Compound  Space group  Theory  Remark  Mixing energy relative to Si6CGe5 and Si6CSn5 in the C2 structure [meV atom⁻¹]
Si6CSn3Ge2  C2  N12  doubtful: it includes the strain energy of another functional's geometry  52.82